{"formula": "ScInAl", "case": "slab model of the (11-20) surface, about 14 Å thick, with Cd for the outermost Al", "xc": "GGA-PBEsol", "DOS near E_F (about ±0.2 eV) [states/eV per atom]": 0.613}
{"formula": "ordered Mg0.2Cd0.2Hg0.6Te", "sg": "Imm2, no. 44", "case": "(010) facet, 6.9 Å film", "xc": "HSE", "calculated direct band gap [eV]": 1.554}
{"formula": "LaNi2Si2", "sg": "P4/nmm, no. 129", "case": "(100) facet, 8.1 Å film", "xc": "GGA-PBEsol", "DOS near E_F (about ±0.2 eV) [states/eV per atom]": 0.459}
{"formula": "MgBeCd2Te4", "sg": "Cm", "case": "(010) surface, 11.0 Å film", "xc": "r²SCAN", "electron affinity χ [eV]": 3.36}
{"formula": "HfTiAuCu", "sg": "P4mm, no. 99", "xc": "r2SCAN+SOC", "DOS near E_F (about ±0.4 eV) [states/eV per atom]": 0.504}
{"formula": "HgIn2S4", "sg": "I4_1/amd, no. 141", "case": "point defect S_{i}×, 28-atom cell", "xc": "PBEsol+D3(BJ)", "remark": "doubtful", "total spin moment per cell [μ_B]": 0.110, "maximum atom-resolved spin moment [μ_B]": 0.031}
{"formula": "Fe5RhPt2", "sg": "I4/mmm, no. 139", "xc": "r²SCAN", "DOS near E_F (about ±0.4 eV) [states/eV per atom]": 0.806, "spin polarization near the Fermi level [%]": -56.10, "maximum atom-resolved spin moment [μ_B]": 3.047}
{"formula": "FePt4", "sg": "R-3m, no. 166", "case": "(10-11) facet, 4.7 Å film", "xc": "MACE-MPA-0 (machine-learned potential)", "γ_surf [J/m^2]": 1.89}